Calculated properties

Crystal, System, Method, Remark, Result
Si2N2O glass, "reaction Si-N + H2 → Si-H + H-N of one molecule with one Si-N bond, at one 1.69 Å bond picked as typical, with the attacked Si bonded to 1 O and 3 N, and the leaving N to 3 Si at angles of 90° and 156° to the bond", PBE0-D3(BJ) on r²SCAN+rVV10 geometries, a learned potential made the glass, computed band gap Eg at Γ of the pristine host (no molecule present) 4.96 eV; computed zone-center band gap of the supercell with the intact molecule next to the reaction site 5.01 eV
amorphous SiBCN with 8% H (modelled as Si28B24N54C8H10), "reaction Si-C + H2 → Si-H + H-C of one molecule with one Si-C bond, at one 1.77 Å bond picked for a low transition state and for a low product, with the attacked Si bonded to 2 N and 1 C, and the leaving C to 1 B and 2 Si at angles of 110° and 117° to the bond", PBE0-D3(BJ) on r²SCAN+rVV10 geometries, the glass is a bond-switching model; this glass's gap and easiest reactions may be those of defects; the attacked bond doesn't fully break, computed Eg(Γ) at the transition state 4.06 eV; computed Eg(Γ) of the product cell 3.91 eV